Simulation summary

Calculations on HfSnS3Se (space group P3m1) (+1.2% uniaxial strain along [1-100]) with optB88-vdW (remark: doubtful) yield an electron effective mass m* of 0.46 mₑ.
Calculations on ScInGa2O6 (space group P-3m1) with GGA-PBE yield an electron effective mass m* of 0.30 mₑ.
With GGA-PBE, we obtain for Hf2S8TiZr (space group P-42m, tetragonal) (at 2.5 GPa) (remark: doubtful) an electron effective mass m* of 0.62 mₑ.
With rSCAN, we obtain for GeO8Si2Sn (space group Pm, monoclinic) an electron effective mass m* of 0.33 mₑ.
With RPBE, we obtain for ordered Ta1.5Nb0.5O5 (space group Cm, monoclinic) (+0.75% biaxial strain in the (100) plane) (remark: doubtful) an electron effective mass m* of 0.44 mₑ.
Calculations on cubic CsPbCl3 (space group Pm-3m) with GGA-PBE yield an electron effective mass m* of 0.26 mₑ.
With GFN1-xTB (tight binding), we obtain for 2H-tungsten(IV) selenide (+1% uniaxial strain along [1-100]) (remark: doubtful) an electron effective mass m* of 0.60 mₑ.
With GGA-PBEsol, we obtain for Li4O5Te (space group P-1, triclinic) an electron effective mass m* of 0.65 mₑ.
Calculations on FH4N (space group P6_3mc, hexagonal) (-1% biaxial strain in the (0001) plane) with r²SCAN yield an electron effective mass m* of 0.63 mₑ.
Calculations on cadmium manganite (CdMn2O4) (space group I4_1/a, tetragonal) with r²SCAN (remark: not the ground state; doubtful) yield an electron effective mass m* of 1.14 mₑ.
With LAK, we obtain for InN6Sc4Y (space group C2/m, monoclinic) (+2.4% biaxial strain in the (001) plane) (remark: doubtful) an electron effective mass m* of 0.44 mₑ.
With PBE+D3(BJ), we obtain for I-AuBr (space group I41/amd) (+3% biaxial strain in the (001) plane) (remark: doubtful) an electron effective mass m* of 0.67 mₑ.
Calculations on SSeSn (space group Cc, monoclinic) (-1.6% uniaxial strain along [010]) with GGA-PBE yield an electron effective mass m* of 0.31 mₑ.
With GGA-PBE, we obtain for Ag3CuI4 (space group P-43m, cubic) (+1.6% biaxial strain in the (110) plane) an electron effective mass m* of 0.17 mₑ.
Calculations on Cu3TeS3Cl (space group R3m) with LAK yield an electron effective mass m* of 0.41 mₑ.
Calculations on Cd4S3Te (space group Amm2) (+1% biaxial strain in the (010) plane) with GGA-PBE (remark: doubtful: the gap is so narrow that the bands may be inverted) yield an electron effective mass m* of 0.08 mₑ.
Calculations on AlCu2GaO4 (space group P2/m, monoclinic) with mBJ yield an electron effective mass m* of 0.65 mₑ.
With GGA-PBEsol, we obtain for PbCaZr2O6 (space group R3m) (remark: doubtful) an electron effective mass m* of 0.48 mₑ.
With GGA-PBE, we obtain for GeHfN8Si3Sn (space group Pm, monoclinic) an electron effective mass m* of 0.37 mₑ.
With LDA, we obtain for MgCd2ZnS4 (space group P3m1) an electron effective mass m* of 0.15 mₑ.
With r²SCAN, we obtain for a 2D sheet of S4Se2W3 an electron effective mass m* of 0.31 mₑ.
Calculations on GeN4Si2 (space group Pm, monoclinic) (+0.5% biaxial strain in the (100) plane) with GGA-PBEsol yield an electron effective mass m* of 0.40 mₑ.
With GGA-PBE, we obtain for GeSi5 (space group Cmc21) an electron effective mass m* of 0.25 mₑ.
Calculations on BST 50/50 (BaSrTi2O6) (space group Pm, monoclinic) (+2.4% biaxial strain in the (001) plane, other dimensions held) with r²SCAN yield an electron effective mass m* of 1.00 mₑ.
Calculations on high cristobalite (silicon dioxide) (+3.6% uniaxial strain along [001], other dimensions held) with PBE+D3(BJ) yield an electron effective mass m* of 0.57 mₑ. When SiO2 (amorphous) is measured, the electron mass is 0.5 m_e (film, tunnelling effective mass, thermally grown thin oxide, Fowler-Nordheim tunnelling).
Calculations on lanthanum oxide iodide (LaOI) (space group P4/nmm, tetragonal) with revPBE yield an electron effective mass m* of 0.86 mₑ.
Calculations on K2TaNbO6 (space group Pm) with r²SCAN yield an electron effective mass m* of 0.50 mₑ.
With GGA-PBEsol, we obtain for Mg3S3SeZn (space group Pmm2, orthorhombic) (-3% biaxial strain in the (001) plane) an electron effective mass m* of 0.22 mₑ.
Calculations on Mg2GeSnN4 (space group Pc) with GGA-PBE yield an electron effective mass m* of 0.19 mₑ.
Calculations on W4SeS7 (space group Cm) (-2.4% biaxial strain in the (100) plane) with GGA-PBE (remark: doubtful) yield an electron effective mass m* of 0.43 mₑ.
With GGA-PBE, we obtain for Zn5SSe2Te2 (space group R3m) (remark: doubtful: the differences between the cells may be largely numerical noise or rounding) an electron effective mass m* of 0.09 mₑ.
Calculations on GeSi4C5 (space group I-4m2) (+2.4% biaxial strain in the (001) plane) with GFN1-xTB (tight binding) (remark: doubtful) yield an electron effective mass m* of 0.54 mₑ.